First-principles data

| crystal | case | theory | remark | long-range migration barrier from the lowest-energy site, charge state +2 [eV] |
|---|---|---|---|---|
| an O vacancy in amorphous In-Ga-Zn oxide (In:Ga:Zn = 5:1:3) | 168-atom sample no. 2 | HSE06 | a learned potential made the glass; not checked against measurements; the highest saddle's energy is only estimated; corrected for the glass's own relaxation | 1.28 |